Simulation summary

| Compound | Symmetry | Functional | Result |
|---|---|---|---|
| C12H14Cu3N16O6 | P-1 | r2SCAN+rVV10 shifted to the HSE06 gap | n(0) 1.82; high-frequency relative permittivity 3.33; 589 nm refractive index 1.89; birefringence Δn at long wavelengths 0.520; birefringence at 589 nm 0.589; threshold energy for direct absorption of 1 per micrometer 3.10 eV |
| TaAgSrS4 | P21/m | r2SCAN+rVV10 shifted to the HSE06 gap | n(0) 2.44; high-frequency relative permittivity 5.95; 589 nm refractive index 2.61; birefringence Δn at long wavelengths 0.148; birefringence at 589 nm 0.183; Abbe number 9.9 |
| Na3Ti2O2(PO4)2F | Fmm2 | r2SCAN shifted to the HSE06 gap | n(0) 1.70; high-frequency relative permittivity 2.90; 589 nm refractive index 1.73; birefringence Δn at long wavelengths 0.105; birefringence at 589 nm 0.110; Abbe number 42 |
| Cs2LiAmI6 | Fm-3m | r2SCAN+rVV10 shifted to the HSE06 gap | n(0) 1.99; high-frequency relative permittivity 3.94; 589 nm refractive index 1.88; threshold energy for direct absorption of 1 per micrometer 1.68 eV; theoretical E_onset − Eg 0.10 eV; threshold energy for direct absorption of 10 per micrometer 1.94 eV |
| CmHTe | P-6m2 | r2SCAN shifted to the HSE06 gap | n(0) 3.02; high-frequency relative permittivity 9.12; 589 nm refractive index 3.38; birefringence Δn at long wavelengths 0.147; birefringence at 589 nm 0.160; threshold energy for direct absorption of 1 per micrometer 2.50 eV |
| MnMg30CaO32 | P4/mmm | r2SCAN+U shifted to the HSE06 gap | n(0) 1.71; high-frequency relative permittivity 2.92; 589 nm refractive index 1.73; birefringence Δn at long wavelengths 0.002; birefringence at 589 nm 0.002; Abbe number 62 |
| C14H8N2O4 | Pc | r2SCAN+rVV10 shifted to the HSE06 gap | n(0) 1.83; high-frequency relative permittivity 3.36; 589 nm refractive index 1.90; birefringence Δn at long wavelengths 0.477; birefringence at 589 nm 0.548; Abbe number 17 |
| TcKRbBr6 | P-31c | r2SCAN+rVV10 shifted to the HSE06 gap | n(0) 1.91; high-frequency relative permittivity 3.64; 589 nm refractive index 2.03; birefringence Δn at long wavelengths 0.021; birefringence at 589 nm 0.051; Abbe number 7.1 |
| Rb3NpF8 | I4/mmm | r2SCAN shifted to the HSE06 gap | n(0) 1.50; high-frequency relative permittivity 2.24; 589 nm refractive index 1.51; birefringence Δn at long wavelengths 0.006; birefringence at 589 nm 0.006; Abbe number 51 |
| CuLa2S4 | P21/c | r2SCAN shifted to the HSE06 gap | n(0) 2.67; high-frequency relative permittivity 7.12; 589 nm refractive index 2.90; birefringence Δn at long wavelengths 0.045; birefringence at 589 nm 0.061; threshold energy for direct absorption of 1 per micrometer 2.68 eV |
| CsSb2S4 | P-1 | r2SCAN+rVV10 shifted to the HSE06 gap | n(0) 2.69; high-frequency relative permittivity 7.26; 589 nm refractive index 3.03; birefringence Δn at long wavelengths 0.368; birefringence at 589 nm 0.532; threshold energy for direct absorption of 1 per micrometer 2.43 eV |
| MoGdBa2O6 | C2/m | r2SCAN+U shifted to the HSE06 gap | n(0) 2.21; high-frequency relative permittivity 4.88; 589 nm refractive index 2.31; birefringence Δn at long wavelengths 0.056; birefringence at 589 nm 0.052; threshold energy for direct absorption of 1 per micrometer 2.57 eV |
| Bi4Mg2ThBa2 | C2/m | r2SCAN+rVV10 shifted to the HSE06 gap | n(0) 3.88; high-frequency relative permittivity 15.1; 589 nm refractive index 4.35; birefringence Δn at long wavelengths 0.441; birefringence at 589 nm 0.553; threshold energy for direct absorption of 1 per micrometer 0.45 eV |
| monoclinic Bi5O7I | - | r2SCAN+rVV10 shifted to the HSE06 gap | n(0) 2.38; high-frequency relative permittivity 5.65; 589 nm refractive index 2.49; birefringence Δn at long wavelengths 0.098; birefringence at 589 nm 0.121; Abbe number 17 |
| K3Re2NCl10 | I4/mmm | r2SCAN+rVV10 shifted to the HSE06 gap | n(0) 1.98; high-frequency relative permittivity 3.94; 589 nm refractive index 2.12; birefringence Δn at long wavelengths 0.196; birefringence at 589 nm 0.274; threshold energy for direct absorption of 1 per micrometer 2.43 eV |
| RuPdMnO6 | C2/c | r2SCAN+U shifted to the HSE06 gap | n(0) 3.18; high-frequency relative permittivity 10.1; 589 nm refractive index 3.77; birefringence Δn at long wavelengths 0.204; birefringence at 589 nm 0.420; threshold energy for direct absorption of 1 per micrometer 1.68 eV |